CCSD(T)//ωB97X-D3(BJ) predicts that the gas-phase dissociative electron attachment e⁻ + BH(OH) → BH + OH⁻ (remark: not checked against measurements) has a thermodynamic threshold (T = 0 K) of 3.66 eV.
B2GP-PLYP-D3(BJ)//ωB97X-D3(BJ) predicts that the gas-phase dissociative ionization e⁻ + PdMe2 → PdMe + CH3⁺ + 2 e⁻ (remark: not checked against measurements) has a thermodynamic threshold (T = 0 K) of 12.03 eV.
PBE0-D3(BJ)//ωB97X-D3(BJ) predicts that the gas-phase dissociative electron attachment e⁻ + GaMe(Me-amd) → GaMe + Me-amd⁻ (Me-amd: N,N'-dimethylacetamidinato) (remark: not checked against measurements) has a thermodynamic threshold (T = 0 K) of 0.71 eV.
CCSD(T)//ωB97X-D3(BJ) predicts that the gas-phase dissociative electron attachment e⁻ + As(tBu)Cl2 → AsCl2⁻ + tBu (remark: not checked against measurements; a ground state's spin is unsure) has a thermodynamic threshold (T = 0 K) of 0.77 eV.
PBE0-D3(BJ)//ωB97X-D3(BJ) gives dissociative ionization of gas-phase BOCl<sub>2</sub> by electron impact to give BCl<sub>2</sub>⁺ + O + 2e⁻ (remark: not checked against measurements) a thermodynamic threshold (T = 0 K) of 13.21 eV.
PBE0-D3(BJ)//ωB97X-D3(BJ) predicts that the gas-phase dissociative ionization e⁻ + SiEt(NMe2)2 → Si(NMe2)2⁺ + C2H5 + 2 e⁻ (remark: not checked against measurements) has a thermodynamic threshold (T = 0 K) of 9.00 eV.
B2GP-PLYP-D3(BJ)//ωB97X-D3(BJ) predicts that the gas-phase ion-pair formation e⁻ + Sc(OMe)2 → Sc(OMe)⁺ + OCH3⁻ + e⁻ (remark: not checked against measurements) has a thermodynamic threshold (T = 0 K) of 9.47 eV.
ωB97M-V//ωB97X-D3(BJ) gives the gas-phase dissociative electron attachment e⁻ + InCl2(OSiMe3) → InCl2⁻ + OSiMe3 (remark: not checked against measurements) a thermodynamic threshold (T = 0 K) of 0.39 eV.